crystal & symmetry & system & theory & result & measured \\
\hline
Ca₃Ga₄O₉ & Cmm2, No. 35 & - & r2SCAN & density 4.24 g/cm³; energy above competing phases -5 meV/atom; cohesive energy 5.27 eV/atom & - \\
BiO₂ & C2/c, No. 15 & - & optB86b-vdW & density 9.30 g/cm³; energy above competing phases 17 meV/atom & - \\
NiRh₈ & I4/mmm, No. 139 & - & r2SCAN & density 12.13 g/cm³; energy above competing phases 32 meV/atom; cohesive energy 5.32 eV/atom; states at Fermi level 1.36 per eV per atom & - \\
FeCo₅ & P-3m1, No. 164 & - & r2SCAN & density 8.73 g/cm³; energy above competing phases 9 meV/atom; cohesive energy 4.78 eV/atom; states at Fermi level 0.77 per eV per atom & - \\
HoTaO4 & P2/c & - & r2SCAN & density 9.39 g/cm³; energy above competing phases -69 meV/atom & - \\
RbPt₅Ge₂ & P4/mmm, No. 123 & - & r2SCAN & density 11.63 g/cm³; energy above competing phases 141 meV/atom; cohesive energy 4.88 eV/atom; states at Fermi level 0.56 per eV per atom & - \\
ZnZrCl₆ & P-31c, No. 163 & - & r²SCAN+rVV10 & density 3.09 g/cm³; energy above competing phases 8 meV/atom; cohesive energy 3.82 eV/atom & - \\
Ca₃Ni₂O₇ & Cmc2₁, No. 36 & - & r2SCAN & density 4.48 g/cm³; energy above competing phases 61 meV/atom; cohesive energy 5.03 eV/atom & - \\
Pr₃BiO₆ & Ia-3, No. 206 & - & HSE06 & density 6.88 g/cm³; energy above competing phases 49 meV/atom & - \\
face-centered cubic Pt & - & no spin & r2SCAN & density 21.18 g/cm³; cohesive energy 5.65 eV/atom & Pt (Fm-3m): cohesive energy 5.85 eV per atom (298 K); Pt (cubic, Fm-3m): density 21450 kg/m³, or 21.45 g/cm³ (293 K) \\
Ca6TiO8 & Fm-3m & - & r2SCAN & density 3.31 g/cm³; energy above competing phases 15 meV/atom; cohesive energy 5.94 eV/atom & - \\
LaScGa & P4/nmm, No. 129 & - & r²SCAN+rVV10 & density 5.32 g/cm³; energy above competing phases -8 meV/atom; cohesive energy 4.37 eV/atom; states at Fermi level 0.37 per eV per atom & - \\
ScGeO & P4/nmm, No. 129 & - & r2SCAN & density 4.74 g/cm³; energy above competing phases 126 meV/atom; cohesive energy 5.80 eV/atom; states at Fermi level 0.19 per eV per atom & - \\
Fe₂Rh & Cmcm, No. 63 & - & r2SCAN & density 9.22 g/cm³; energy above competing phases 9 meV/atom; cohesive energy 5.11 eV/atom; states at Fermi level 0.39 per eV per atom & - \\
KPtAs & P2₁3, No. 198 & - & r2SCAN & density 6.86 g/cm³; energy above competing phases -71 meV/atom; cohesive energy 3.79 eV/atom; states at Fermi level 0.19 per eV per atom & - \\
Sr₆Rh₅O₁₅ & R32, No. 155 & - & r2SCAN & density 6.03 g/cm³; energy above competing phases -11 meV/atom; cohesive energy 5.08 eV/atom & - \\